O diffusion along the coincidence interface of Rh(111) with TiN(001), matched at 16:11 surface cells, rotated by 4.3°, TiN strained by 2.4% and -0.8% by r²SCAN (remark: this method missed its lab check; an idealized interface) -> energy of the substitutional O above the most stable state of O there 0.00 eV, energy of the interstitial O above the most stable state of O there 0.15 eV